Compound & Case & Method & Hirshfeld charge on the La atom [e] & Hirshfeld charge on each ethoxo ligand [e] & Hirshfeld spin population on the La atom & Hirshfeld spin population on each ethoxo ligand \\
\hline
gaseous La(OEt)3⁻ & doublet, anion of: triethoxolanthanum & ωB97X-D3(BJ) & 0.28 & -0.43 & 0.96 & 0.01 \\